Relaxed structures from a DFT study of acetic acid adsorbed on GaN(10-10), with one NH2 on each top Ga and one H on each top N

They can include metastable forms and reference structures, such as a clean host or a free molecule. Learned potentials proposed many of the starting structures, and made any amorphous part.

A slab (C2Ga48H40N60O2), relaxed in r2SCAN+rVV10 with the first 72 atoms held:
152
Lattice="10.8451 0 0 -4.9375 9.0948 0 0 0 35" pbc="T T F"
H 2.153 0.94 5
H 4.947 2.454 5.001
H 7.739 3.969 5
H -0.313 5.485 5.001
H 2.476 7.003 5
H 5.271 8.517 5.001
H 4.32 0.944 5.148
H 7.113 2.458 5.148
H -0.94 3.975 5.149
H 1.854 5.49 5.149
H 4.644 7.007 5.148
H -3.407 8.523 5.148
N 1.445 0.383 5.471
N 4.237 1.899 5.471
N 7.03 3.414 5.471
N -1.023 4.93 5.472
N 1.769 6.446 5.472
N 4.561 7.962 5.471
H 8.385 1.216 6.479
H 0.332 2.733 6.479
H 3.125 4.248 6.479
H 5.918 5.764 6.479
H -2.135 7.279 6.479
H 0.656 8.796 6.479
Ga 1.394 0.711 7.309
Ga 4.186 2.227 7.309
Ga 6.979 3.743 7.309
Ga -1.074 5.258 7.309
Ga 1.718 6.775 7.31
Ga 4.51 8.29 7.309
N 8.537 0.934 7.448
N 0.484 2.45 7.448
N 3.276 3.966 7.448
N 6.068 5.481 7.448
N -1.985 6.997 7.448
N 0.807 8.513 7.448
Ga 6.809 0.778 8.312
N 3.084 0.95 8.274
Ga -1.244 2.294 8.312
N 5.876 2.466 8.274
Ga 1.548 3.81 8.312
N 8.668 3.982 8.274
Ga 4.341 5.326 8.312
N 0.615 5.498 8.275
Ga -3.712 6.841 8.312
N 3.407 7.013 8.274
Ga -0.92 8.357 8.312
N 6.199 8.529 8.274
N 7.122 0.198 10.128
Ga 2.789 1.514 10.105
N -0.93 1.714 10.127
Ga 5.582 3.03 10.106
N 1.862 3.23 10.127
Ga 8.374 4.546 10.106
N 4.654 4.745 10.127
Ga 0.321 6.062 10.106
N -3.399 6.261 10.127
Ga 3.113 7.577 10.106
N -0.607 7.777 10.128
Ga 5.905 9.093 10.105
Ga 5.421 0.001 11.048
N 1.697 0.198 11.031
Ga 8.213 1.517 11.047
N 4.489 1.714 11.031
Ga 0.16 3.033 11.048
N 7.282 3.229 11.032
Ga 2.952 4.549 11.048
N -0.771 4.745 11.031
Ga 5.745 6.064 11.048
N 2.021 6.261 11.031
Ga -2.309 7.58 11.048
N 4.813 7.777 11.031
Ga 1.395 0.759 12.865
N 8.514 0.955 12.876
Ga 4.188 2.275 12.865
N 0.464 2.471 12.877
Ga 6.976 3.788 12.865
N 3.259 3.987 12.876
Ga -1.075 5.306 12.862
N 6.048 5.501 12.876
Ga 1.72 6.823 12.863
N -2.005 7.018 12.876
Ga 4.509 8.339 12.862
N 0.788 8.534 12.878
Ga 6.816 0.758 13.805
N 3.098 0.955 13.787
Ga 9.606 2.272 13.797
N 5.886 2.471 13.793
Ga 1.56 3.786 13.797
N -2.165 3.988 13.782
Ga 4.351 5.303 13.803
N 0.629 5.501 13.784
Ga 7.136 6.822 13.794
N 3.421 7.017 13.785
Ga -0.913 8.337 13.794
N 6.209 8.535 13.782
Ga 10.831 0.017 15.604
N 7.116 0.193 15.631
Ga 2.786 1.527 15.612
N 9.9 1.708 15.619
Ga 5.574 3.049 15.618
N 1.862 3.225 15.625
Ga 8.356 4.566 15.597
N 4.648 4.746 15.631
Ga 0.314 6.079 15.595
N 7.435 6.264 15.622
Ga 3.119 7.606 15.599
N -0.612 7.769 15.627
N 1.711 0.17 16.47
N 4.51 1.683 16.49
N 7.3 3.212 16.48
N -0.75 4.715 16.466
N 2.043 6.238 16.47
N 4.831 7.756 16.489
Ga 8.222 1.484 16.603
Ga 0.173 2.978 16.571
Ga 2.963 4.503 16.59
Ga 5.753 6.031 16.604
Ga -2.306 7.558 16.554
Ga 0.497 9.057 16.594
H 1.546 0.541 17.414
H 7.122 3.577 17.423
H -0.925 5.008 17.427
H 1.898 6.546 17.43
H 4.643 8.14 17.424
H 4.337 1.96 17.459
N 8.511 0.849 18.347
N 0.473 2.332 18.293
N 6.134 5.414 18.343
N 3.3 4.066 18.378
N -2.145 7.055 18.394
N 0.787 8.664 18.407
H 7.642 0.39 18.64
H 5.362 4.809 18.631
H -2.576 6.151 18.584
H -0.265 1.748 18.67
H 3.017 3.149 18.708
H -1.18 7.047 18.707
H 0.92 7.707 18.706
H 8.651 1.599 19.017
H 0.767 3 18.992
H 6.169 6.162 19.031
H 0.056 9.069 18.988
H 3.031 4.75 19.074
O 3.276 1.04 19.335
H -2.762 8.017 19.288
O -3.233 8.693 20.017
C 2.338 0.736 20.073
H 2.227 2.655 21.022
H 0.77 1.629 21.234
C 1.857 1.643 21.172
H 2.243 1.269 22.122

A slab (C2Ga48H40N60O2), relaxed in r2SCAN+rVV10 with the first 72 atoms held:
152
Lattice="10.8451 0 0 -4.9375 9.0948 0 0 0 35" pbc="T T F"
H 2.153 0.94 5
H 4.947 2.454 5.001
H 7.739 3.969 5
H -0.313 5.485 5.001
H 2.476 7.003 5
H 5.271 8.517 5.001
H 4.32 0.944 5.148
H 7.113 2.458 5.148
H -0.94 3.975 5.149
H 1.854 5.49 5.149
H 4.644 7.007 5.148
H -3.407 8.523 5.148
N 1.445 0.383 5.471
N 4.237 1.899 5.471
N 7.03 3.414 5.471
N -1.023 4.93 5.472
N 1.769 6.446 5.472
N 4.561 7.962 5.471
H 8.385 1.216 6.479
H 0.332 2.733 6.479
H 3.125 4.248 6.479
H 5.918 5.764 6.479
H -2.135 7.279 6.479
H 0.656 8.796 6.479
Ga 1.394 0.711 7.309
Ga 4.186 2.227 7.309
Ga 6.979 3.743 7.309
Ga -1.074 5.258 7.309
Ga 1.718 6.775 7.31
Ga 4.51 8.29 7.309
N 8.537 0.934 7.448
N 0.484 2.45 7.448
N 3.276 3.966 7.448
N 6.068 5.481 7.448
N -1.985 6.997 7.448
N 0.807 8.513 7.448
Ga 6.809 0.778 8.312
N 3.084 0.95 8.274
Ga -1.244 2.294 8.312
N 5.876 2.466 8.274
Ga 1.548 3.81 8.312
N 8.668 3.982 8.274
Ga 4.341 5.326 8.312
N 0.615 5.498 8.275
Ga -3.712 6.841 8.312
N 3.407 7.013 8.274
Ga -0.92 8.357 8.312
N 6.199 8.529 8.274
N 7.122 0.198 10.128
Ga 2.789 1.514 10.105
N -0.93 1.714 10.127
Ga 5.582 3.03 10.106
N 1.862 3.23 10.127
Ga 8.374 4.546 10.106
N 4.654 4.745 10.127
Ga 0.321 6.062 10.106
N -3.399 6.261 10.127
Ga 3.113 7.577 10.106
N -0.607 7.777 10.128
Ga 5.905 9.093 10.105
Ga 5.421 0.001 11.048
N 1.697 0.198 11.031
Ga 8.213 1.517 11.047
N 4.489 1.714 11.031
Ga 0.16 3.033 11.048
N 7.282 3.229 11.032
Ga 2.952 4.549 11.048
N -0.771 4.745 11.031
Ga 5.745 6.064 11.048
N 2.021 6.261 11.031
Ga -2.309 7.58 11.048
N 4.813 7.777 11.031
Ga 1.395 0.758 12.864
N 8.518 0.956 12.874
Ga 4.185 2.276 12.861
N 0.465 2.471 12.875
Ga 6.979 3.791 12.864
N 3.255 3.988 12.877
Ga -1.074 5.308 12.864
N 6.05 5.503 12.88
Ga 1.717 6.822 12.864
N -2.007 7.018 12.88
Ga 4.511 8.338 12.862
N 0.787 8.533 12.874
Ga 6.816 0.756 13.794
N 3.097 0.957 13.784
Ga -1.236 2.274 13.796
N 5.885 2.471 13.781
Ga 1.554 3.789 13.799
N -2.164 3.99 13.787
Ga 4.348 5.303 13.799
N 0.625 5.504 13.788
Ga 7.142 6.818 13.806
N 3.421 7.017 13.783
Ga -0.912 8.337 13.8
N 6.212 8.531 13.784
Ga -0.008 0.021 15.6
N 7.114 0.19 15.616
Ga 2.781 1.536 15.602
N 9.909 1.712 15.619
Ga 5.569 3.047 15.598
N 1.853 3.23 15.624
Ga -2.471 4.56 15.61
N 4.644 4.744 15.632
Ga 0.31 6.082 15.609
N 7.441 6.255 15.646
Ga 3.105 7.595 15.6
N -0.616 7.776 15.626
N 1.713 0.18 16.472
N 4.509 1.688 16.485
N 7.299 3.191 16.454
N -0.751 4.72 16.493
N 2.038 6.241 16.481
N 4.832 7.755 16.485
Ga 8.225 1.468 16.574
Ga 0.169 2.989 16.596
Ga 2.947 4.516 16.587
Ga 5.751 6.03 16.584
Ga -2.3 7.558 16.595
Ga 0.498 9.054 16.589
H 1.53 0.553 17.411
H 4.343 2.042 17.431
H 7.15 3.478 17.419
H -0.936 5.068 17.439
H 1.859 6.622 17.417
H 4.66 8.124 17.426
N 8.539 0.886 18.335
N 0.506 2.304 18.318
N 0.839 8.391 18.319
N 3.255 3.92 18.352
N 5.96 5.407 18.38
N -1.955 7.019 18.361
H 7.873 0.164 18.6
H -0.253 1.677 18.587
H 2.633 3.145 18.578
H 5.167 4.792 18.588
H 0.108 7.738 18.596
H -2.66 6.396 18.735
H 5.819 0.004 19.045
H 8.425 1.643 19.003
H 0.549 3.015 19.04
H 7.132 4.61 18.994
H -1.928 7.793 19.017
H 3.078 4.625 19.061
H 5.931 6.149 19.076
O 7.937 4.05 19.41
C 8.288 4.629 20.559
H -0.47 4.463 20.821
H -1.31 2.918 20.994
O 7.728 5.609 21.004
C -1.37 3.982 21.215
H -1.4 4.156 22.287

A slab (C2Ga48H40N60O2), relaxed in r2SCAN+rVV10 with the first 72 atoms held:
152
Lattice="10.8451 0 0 -4.9375 9.0948 0 0 0 35" pbc="T T F"
H 2.153 0.94 5
H 4.947 2.454 5.001
H 7.739 3.969 5
H -0.313 5.485 5.001
H 2.476 7.003 5
H 5.271 8.517 5.001
H 4.32 0.944 5.148
H 7.113 2.458 5.148
H -0.94 3.975 5.149
H 1.854 5.49 5.149
H 4.644 7.007 5.148
H -3.407 8.523 5.148
N 1.445 0.383 5.471
N 4.237 1.899 5.471
N 7.03 3.414 5.471
N -1.023 4.93 5.472
N 1.769 6.446 5.472
N 4.561 7.962 5.471
H 8.385 1.216 6.479
H 0.332 2.733 6.479
H 3.125 4.248 6.479
H 5.918 5.764 6.479
H -2.135 7.279 6.479
H 0.656 8.796 6.479
Ga 1.394 0.711 7.309
Ga 4.186 2.227 7.309
Ga 6.979 3.743 7.309
Ga -1.074 5.258 7.309
Ga 1.718 6.775 7.31
Ga 4.51 8.29 7.309
N 8.537 0.934 7.448
N 0.484 2.45 7.448
N 3.276 3.966 7.448
N 6.068 5.481 7.448
N -1.985 6.997 7.448
N 0.807 8.513 7.448
Ga 6.809 0.778 8.312
N 3.084 0.95 8.274
Ga -1.244 2.294 8.312
N 5.876 2.466 8.274
Ga 1.548 3.81 8.312
N 8.668 3.982 8.274
Ga 4.341 5.326 8.312
N 0.615 5.498 8.275
Ga -3.712 6.841 8.312
N 3.407 7.013 8.274
Ga -0.92 8.357 8.312
N 6.199 8.529 8.274
N 7.122 0.198 10.128
Ga 2.789 1.514 10.105
N -0.93 1.714 10.127
Ga 5.582 3.03 10.106
N 1.862 3.23 10.127
Ga 8.374 4.546 10.106
N 4.654 4.745 10.127
Ga 0.321 6.062 10.106
N -3.399 6.261 10.127
Ga 3.113 7.577 10.106
N -0.607 7.777 10.128
Ga 5.905 9.093 10.105
Ga 5.421 0.001 11.048
N 1.697 0.198 11.031
Ga 8.213 1.517 11.047
N 4.489 1.714 11.031
Ga 0.16 3.033 11.048
N 7.282 3.229 11.032
Ga 2.952 4.549 11.048
N -0.771 4.745 11.031
Ga 5.745 6.064 11.048
N 2.021 6.261 11.031
Ga -2.309 7.58 11.048
N 4.813 7.777 11.031
Ga 1.39 0.758 12.861
N 8.516 0.954 12.877
Ga 4.187 2.275 12.861
N 0.46 2.47 12.875
Ga 6.983 3.792 12.864
N 3.257 3.987 12.875
Ga -1.074 5.305 12.866
N 6.051 5.504 12.878
Ga 1.719 6.822 12.866
N -2.006 7.017 12.878
Ga 4.511 8.337 12.863
N 0.787 8.534 12.882
Ga 6.822 0.755 13.798
N 3.097 0.948 13.773
Ga 9.604 2.276 13.801
N 5.892 2.466 13.777
Ga 1.551 3.795 13.791
N -2.166 3.992 13.79
Ga 4.349 5.308 13.797
N 0.625 5.51 13.787
Ga 7.141 6.82 13.805
N 3.42 7.022 13.787
Ga -0.915 8.328 13.797
N 6.209 8.533 13.785
Ga 10.82 0.018 15.601
N 7.118 0.18 15.645
Ga 2.766 1.545 15.578
N 9.89 1.704 15.624
Ga 5.583 3.064 15.59
N 1.846 3.229 15.608
Ga -2.477 4.564 15.62
N 4.654 4.751 15.619
Ga 0.327 6.066 15.622
N -3.394 6.269 15.638
Ga 3.115 7.572 15.616
N -0.613 7.769 15.645
N 4.493 1.709 16.447
Ga 5.408 0.011 16.505
N 1.697 0.196 16.461
N 7.301 3.193 16.478
N -0.755 4.716 16.471
N 2.049 6.223 16.478
N 4.838 7.741 16.494
Ga 8.217 1.482 16.608
Ga 0.166 2.988 16.58
Ga 2.966 4.493 16.579
Ga 5.767 6.014 16.598
Ga -2.314 7.576 16.593
H 1.542 0.567 17.404
H 4.307 2.102 17.38
H 7.083 3.61 17.397
H 4.674 8.091 17.442
H -0.816 5.003 17.452
H 1.925 6.477 17.472
N 0.479 2.413 18.341
N 3.322 3.78 18.287
N 6.178 5.275 18.272
N 8.548 0.858 18.355
N -2.009 7.442 18.448
N 0.487 8.746 18.439
H -0.215 1.717 18.609
H 2.537 3.19 18.566
H -0.486 8.395 18.645
H 8.035 0.04 18.664
H 5.391 4.852 18.749
H -1.586 6.596 18.821
H 1.145 7.996 18.767
H 6.662 5.88 18.922
H 5.609 0.494 18.975
H 0.362 3.199 18.977
H 3.381 4.506 18.994
H -2.811 7.681 19.02
H 8.468 1.551 19.09
O 0.25 5.546 19.113
O 2.11 6.762 19.357
C 1.293 5.862 19.735
H 1.5 4.058 20.893
C 1.6 5.136 21.031
H 2.595 5.377 21.401
H 0.861 5.431 21.779

A slab (C2Ga48H40N60O2), relaxed in r2SCAN+rVV10 with the first 72 atoms held:
152
Lattice="10.8451 0 0 -4.9375 9.0948 0 0 0 35" pbc="T T F"
H 2.153 0.94 5
H 4.947 2.454 5.001
H 7.739 3.969 5
H -0.313 5.485 5.001
H 2.476 7.003 5
H 5.271 8.517 5.001
H 4.32 0.944 5.148
H 7.113 2.458 5.148
H -0.94 3.975 5.149
H 1.854 5.49 5.149
H 4.644 7.007 5.148
H -3.407 8.523 5.148
N 1.445 0.383 5.471
N 4.237 1.899 5.471
N 7.03 3.414 5.471
N -1.023 4.93 5.472
N 1.769 6.446 5.472
N 4.561 7.962 5.471
H 8.385 1.216 6.479
H 0.332 2.733 6.479
H 3.125 4.248 6.479
H 5.918 5.764 6.479
H -2.135 7.279 6.479
H 0.656 8.796 6.479
Ga 1.394 0.711 7.309
Ga 4.186 2.227 7.309
Ga 6.979 3.743 7.309
Ga -1.074 5.258 7.309
Ga 1.718 6.775 7.31
Ga 4.51 8.29 7.309
N 8.537 0.934 7.448
N 0.484 2.45 7.448
N 3.276 3.966 7.448
N 6.068 5.481 7.448
N -1.985 6.997 7.448
N 0.807 8.513 7.448
Ga 6.809 0.778 8.312
N 3.084 0.95 8.274
Ga -1.244 2.294 8.312
N 5.876 2.466 8.274
Ga 1.548 3.81 8.312
N 8.668 3.982 8.274
Ga 4.341 5.326 8.312
N 0.615 5.498 8.275
Ga -3.712 6.841 8.312
N 3.407 7.013 8.274
Ga -0.92 8.357 8.312
N 6.199 8.529 8.274
N 7.122 0.198 10.128
Ga 2.789 1.514 10.105
N -0.93 1.714 10.127
Ga 5.582 3.03 10.106
N 1.862 3.23 10.127
Ga 8.374 4.546 10.106
N 4.654 4.745 10.127
Ga 0.321 6.062 10.106
N -3.399 6.261 10.127
Ga 3.113 7.577 10.106
N -0.607 7.777 10.128
Ga 5.905 9.093 10.105
Ga 5.421 0.001 11.048
N 1.697 0.198 11.031
Ga 8.213 1.517 11.047
N 4.489 1.714 11.031
Ga 0.16 3.033 11.048
N 7.282 3.229 11.032
Ga 2.952 4.549 11.048
N -0.771 4.745 11.031
Ga 5.745 6.064 11.048
N 2.021 6.261 11.031
Ga -2.309 7.58 11.048
N 4.813 7.777 11.031
Ga 1.395 0.758 12.861
N 8.516 0.955 12.873
Ga 4.189 2.274 12.861
N 0.464 2.471 12.875
Ga 6.98 3.792 12.864
N 3.256 3.986 12.874
Ga -1.074 5.306 12.866
N 6.049 5.503 12.876
Ga 1.718 6.823 12.865
N -2.004 7.018 12.881
Ga 4.508 8.338 12.863
N 0.784 8.532 12.881
Ga 6.818 0.757 13.797
N 3.1 0.95 13.778
Ga 9.606 2.275 13.795
N 5.891 2.472 13.781
Ga 1.555 3.792 13.794
N -2.167 3.991 13.792
Ga 4.346 5.306 13.795
N 0.626 5.506 13.789
Ga 7.139 6.817 13.8
N 3.417 7.02 13.788
Ga -0.912 8.329 13.809
N 6.212 8.531 13.779
Ga 10.831 0.02 15.593
N 7.112 0.195 15.623
Ga 2.785 1.542 15.588
N 9.901 1.709 15.615
Ga 5.575 3.054 15.597
N 1.855 3.23 15.615
Ga -2.476 4.565 15.616
N 4.647 4.746 15.617
Ga 0.323 6.063 15.619
N 7.437 6.261 15.637
Ga 3.102 7.595 15.611
N -0.615 7.761 15.657
N 1.714 0.186 16.463
N 4.506 1.696 16.466
N 7.297 3.204 16.486
N -0.755 4.709 16.482
N 2.048 6.23 16.491
N 4.832 7.76 16.481
Ga 8.224 1.476 16.587
Ga 0.174 2.981 16.579
Ga 2.965 4.499 16.592
Ga 5.737 6.032 16.584
Ga -2.312 7.562 16.578
Ga 0.493 9.074 16.589
H 1.532 0.583 17.392
H 4.328 2.07 17.405
H 7.125 3.551 17.433
H 1.858 6.54 17.448
H 4.647 8.141 17.416
H -0.819 5.005 17.461
N 8.543 0.814 18.323
N 0.515 2.298 18.301
N 3.337 3.811 18.312
N 6.027 5.413 18.348
N 0.825 8.548 18.364
H 2.598 3.149 18.55
H 5.388 4.643 18.545
N -2.304 7.1 18.458
H 7.781 0.19 18.591
H -0.207 1.634 18.572
H -2.96 6.314 18.55
H 0.191 7.815 18.655
H -2.768 7.872 18.936
H 5.618 0.205 19.032
H 8.589 1.532 19.04
H 0.512 3.045 18.99
H 3.26 4.537 19.019
O 0.447 5.283 19.082
H 5.828 6.111 19.059
H -1.355 6.784 19.483
C 0.24 5.813 20.176
O -0.749 6.623 20.406
H 1.68 4.649 21.254
C 1.165 5.603 21.343
H 1.911 6.402 21.322
H 0.631 5.672 22.288

A slab (C2Ga48H40N60O2), relaxed in r2SCAN+rVV10 with the first 72 atoms held:
152
Lattice="10.8451 0 0 -4.9375 9.0948 0 0 0 35" pbc="T T F"
H 2.153 0.94 5
H 4.947 2.454 5.001
H 7.739 3.969 5
H -0.313 5.485 5.001
H 2.476 7.003 5
H 5.271 8.517 5.001
H 4.32 0.944 5.148
H 7.113 2.458 5.148
H -0.94 3.975 5.149
H 1.854 5.49 5.149
H 4.644 7.007 5.148
H -3.407 8.523 5.148
N 1.445 0.383 5.471
N 4.237 1.899 5.471
N 7.03 3.414 5.471
N -1.023 4.93 5.472
N 1.769 6.446 5.472
N 4.561 7.962 5.471
H 8.385 1.216 6.479
H 0.332 2.733 6.479
H 3.125 4.248 6.479
H 5.918 5.764 6.479
H -2.135 7.279 6.479
H 0.656 8.796 6.479
Ga 1.394 0.711 7.309
Ga 4.186 2.227 7.309
Ga 6.979 3.743 7.309
Ga -1.074 5.258 7.309
Ga 1.718 6.775 7.31
Ga 4.51 8.29 7.309
N 8.537 0.934 7.448
N 0.484 2.45 7.448
N 3.276 3.966 7.448
N 6.068 5.481 7.448
N -1.985 6.997 7.448
N 0.807 8.513 7.448
Ga 6.809 0.778 8.312
N 3.084 0.95 8.274
Ga -1.244 2.294 8.312
N 5.876 2.466 8.274
Ga 1.548 3.81 8.312
N 8.668 3.982 8.274
Ga 4.341 5.326 8.312
N 0.615 5.498 8.275
Ga -3.712 6.841 8.312
N 3.407 7.013 8.274
Ga -0.92 8.357 8.312
N 6.199 8.529 8.274
N 7.122 0.198 10.128
Ga 2.789 1.514 10.105
N -0.93 1.714 10.127
Ga 5.582 3.03 10.106
N 1.862 3.23 10.127
Ga 8.374 4.546 10.106
N 4.654 4.745 10.127
Ga 0.321 6.062 10.106
N -3.399 6.261 10.127
Ga 3.113 7.577 10.106
N -0.607 7.777 10.128
Ga 5.905 9.093 10.105
Ga 5.421 0.001 11.048
N 1.697 0.198 11.031
Ga 8.213 1.517 11.047
N 4.489 1.714 11.031
Ga 0.16 3.033 11.048
N 7.282 3.229 11.032
Ga 2.952 4.549 11.048
N -0.771 4.745 11.031
Ga 5.745 6.064 11.048
N 2.021 6.261 11.031
Ga -2.309 7.58 11.048
N 4.813 7.777 11.031
Ga 1.395 0.758 12.864
N 8.517 0.955 12.874
Ga 4.184 2.275 12.861
N 0.465 2.47 12.875
Ga 6.979 3.79 12.864
N 3.255 3.987 12.877
Ga -1.074 5.307 12.864
N 6.049 5.502 12.88
Ga 1.717 6.822 12.864
N -2.007 7.018 12.879
Ga 4.511 8.338 12.862
N 0.786 8.533 12.874
Ga 6.815 0.757 13.793
N 3.097 0.957 13.786
Ga 9.609 2.274 13.796
N 5.885 2.471 13.783
Ga 1.554 3.789 13.799
N -2.165 3.989 13.787
Ga 4.347 5.303 13.799
N 0.626 5.503 13.787
Ga 7.142 6.817 13.806
N 3.421 7.017 13.782
Ga -0.913 8.336 13.801
N -4.632 8.531 13.784
Ga -0.006 0.022 15.6
N 7.112 0.19 15.614
Ga 2.781 1.534 15.604
N 9.911 1.712 15.619
Ga 5.571 3.047 15.601
N 1.854 3.228 15.625
Ga -2.472 4.559 15.61
N 4.643 4.744 15.633
Ga 0.309 6.082 15.608
N 7.439 6.254 15.646
Ga 3.103 7.596 15.597
N -0.619 7.776 15.627
N 1.714 0.176 16.477
N 4.509 1.688 16.487
N 7.3 3.189 16.456
N -0.751 4.719 16.491
N 2.037 6.242 16.478
N 4.83 7.757 16.48
Ga 8.226 1.465 16.573
Ga 0.169 2.989 16.595
Ga 2.945 4.518 16.586
Ga 5.748 6.034 16.579
Ga -2.301 7.551 16.601
Ga 0.498 9.052 16.589
H 1.526 0.553 17.413
H 4.348 2.036 17.436
H 7.16 3.466 17.426
H -0.93 5.073 17.437
H 1.857 6.624 17.414
H 4.66 8.124 17.422
N 8.541 0.882 18.334
N 0.507 2.308 18.318
N 0.84 8.388 18.317
N 3.25 3.947 18.36
N 5.935 5.441 18.388
N -1.946 6.99 18.357
H 7.884 0.148 18.589
H -0.259 1.698 18.606
H 2.666 3.144 18.583
H 5.121 4.857 18.605
H 0.109 7.736 18.597
H -2.617 6.332 18.735
H 8.399 1.635 19.002
H 0.592 3.023 19.032
H 7.028 4.61 18.985
H -1.927 7.746 19.034
H 0.891 9.094 19.044
H 3.018 4.649 19.057
H 5.935 6.202 19.063
O 7.77 3.958 19.429
C 8.132 4.474 20.602
H -1.077 3.087 20.746
O 7.756 5.561 20.993
C -1.814 3.565 21.392
H 8.424 2.77 21.832
H -1.328 4.118 22.191

A slab (C2Ga48H40N60O2), relaxed in r2SCAN+rVV10 with the first 72 atoms held:
152
Lattice="10.8451 0 0 -4.9375 9.0948 0 0 0 35" pbc="T T F"
H 2.153 0.94 5
H 4.947 2.454 5.001
H 7.739 3.969 5
H -0.313 5.485 5.001
H 2.476 7.003 5
H 5.271 8.517 5.001
H 4.32 0.944 5.148
H 7.113 2.458 5.148
H -0.94 3.975 5.149
H 1.854 5.49 5.149
H 4.644 7.007 5.148
H -3.407 8.523 5.148
N 1.445 0.383 5.471
N 4.237 1.899 5.471
N 7.03 3.414 5.471
N -1.023 4.93 5.472
N 1.769 6.446 5.472
N 4.561 7.962 5.471
H 8.385 1.216 6.479
H 0.332 2.733 6.479
H 3.125 4.248 6.479
H 5.918 5.764 6.479
H -2.135 7.279 6.479
H 0.656 8.796 6.479
Ga 1.394 0.711 7.309
Ga 4.186 2.227 7.309
Ga 6.979 3.743 7.309
Ga -1.074 5.258 7.309
Ga 1.718 6.775 7.31
Ga 4.51 8.29 7.309
N 8.537 0.934 7.448
N 0.484 2.45 7.448
N 3.276 3.966 7.448
N 6.068 5.481 7.448
N -1.985 6.997 7.448
N 0.807 8.513 7.448
Ga 6.809 0.778 8.312
N 3.084 0.95 8.274
Ga -1.244 2.294 8.312
N 5.876 2.466 8.274
Ga 1.548 3.81 8.312
N 8.668 3.982 8.274
Ga 4.341 5.326 8.312
N 0.615 5.498 8.275
Ga -3.712 6.841 8.312
N 3.407 7.013 8.274
Ga -0.92 8.357 8.312
N 6.199 8.529 8.274
N 7.122 0.198 10.128
Ga 2.789 1.514 10.105
N -0.93 1.714 10.127
Ga 5.582 3.03 10.106
N 1.862 3.23 10.127
Ga 8.374 4.546 10.106
N 4.654 4.745 10.127
Ga 0.321 6.062 10.106
N -3.399 6.261 10.127
Ga 3.113 7.577 10.106
N -0.607 7.777 10.128
Ga 5.905 9.093 10.105
Ga 5.421 0.001 11.048
N 1.697 0.198 11.031
Ga 8.213 1.517 11.047
N 4.489 1.714 11.031
Ga 0.16 3.033 11.048
N 7.282 3.229 11.032
Ga 2.952 4.549 11.048
N -0.771 4.745 11.031
Ga 5.745 6.064 11.048
N 2.021 6.261 11.031
Ga -2.309 7.58 11.048
N 4.813 7.777 11.031
Ga 1.395 0.759 12.865
N 8.516 0.954 12.877
Ga 4.187 2.274 12.863
N 0.464 2.47 12.882
Ga 6.975 3.79 12.862
N 3.255 3.985 12.878
Ga -1.073 5.306 12.861
N 6.044 5.502 12.876
Ga 1.722 6.824 12.863
N -2.003 7.019 12.875
Ga 4.51 8.337 12.866
N 0.79 8.536 12.878
Ga 6.818 0.757 13.805
N 3.096 0.959 13.787
Ga 9.606 2.265 13.796
N 5.886 2.469 13.786
Ga 1.561 3.787 13.798
N 8.681 3.98 13.774
Ga 4.343 5.308 13.802
N 0.631 5.498 13.777
Ga 7.135 6.827 13.791
N 3.418 7.023 13.79
Ga -0.912 8.339 13.797
N -4.636 8.542 13.787
Ga 0.004 0.003 15.622
N 7.128 0.206 15.638
Ga 2.791 1.509 15.616
N 9.909 1.706 15.644
Ga 5.56 3.05 15.602
N 1.857 3.212 15.644
Ga 8.35 4.577 15.579
N 4.63 4.736 15.625
Ga 0.323 6.096 15.59
N 7.43 6.261 15.608
Ga 3.107 7.595 15.619
N -0.606 7.783 15.619
N -0.768 4.74 16.447
N 1.725 0.16 16.478
N 4.515 1.678 16.494
Ga 0.147 3.043 16.504
N 7.282 3.227 16.462
N 2.04 6.224 16.478
N 4.829 7.748 16.472
Ga 8.208 1.512 16.593
Ga 2.956 4.513 16.608
Ga 5.75 6.02 16.58
Ga -2.294 7.525 16.579
Ga 0.507 9.046 16.598
H 4.351 2.028 17.442
H 7.127 3.598 17.405
H -0.954 5.133 17.38
H 1.822 6.641 17.398
H 1.602 0.414 17.471
H 4.767 8.036 17.452
N 6.062 5.449 18.343
N -1.94 6.813 18.287
N 0.918 8.309 18.273
N 8.515 1.378 18.448
N 0.166 2.684 18.439
N 3.284 3.888 18.354
H -0.807 2.332 18.646
H 5.367 4.755 18.612
H -2.728 6.226 18.567
H 2.771 3.069 18.663
H 8.941 0.534 18.82
H 0.826 1.936 18.766
H 0.131 7.893 18.755
H 1.408 8.914 18.919
H 7.713 1.616 19.02
H 0.349 3.527 18.974
H 5.945 6.238 18.977
H -1.878 7.539 18.993
H 3.207 4.579 19.091
O 5.844 8.576 19.118
O 1.793 0.704 19.353
C -3.96 8.899 19.738
H -3.775 7.111 20.926
C -3.652 8.188 21.042
H -2.65 8.419 21.398
H -4.376 8.514 21.793
